Calculated properties

crystal, symmetry, method, result
Sr3Ag4Sn4, "Immm, #71", r2SCAN, "abs. cross section per particle volume (small sphere in water, 400–700 nm) 21 μm²/μm³; abs. cross section per particle volume (small sphere in water, 700–1350 nm) 11 μm²/μm³"
BaPdZn2, R3m, r2SCAN, maximum ρλ over the transport axes 23.1 ×10⁻¹⁶ Ω m²
Nb3In, "Pm-3n, #223", r2SCAN, interband part of Im ε(ω) at a photon energy of 3 eV 20; interband part of Im ε(ω) at a photon energy of 5 eV 8.3
α-ScO(OH), -, r2SCAN, Sc 3d electron count per atom (filled states) 1.2; barycentre of the filled part of the Sc 3d band referenced to the valence band edge Ev -2.10 eV; O 2p electron count per atom (filled states) 5.0; barycentre of the filled part of the O 2p band referenced to the valence band edge Ev -1.91 eV; H 1s electron count per atom (filled states) 0.3; barycentre of the filled part of the H 1s band referenced to the valence band edge Ev -5.50 eV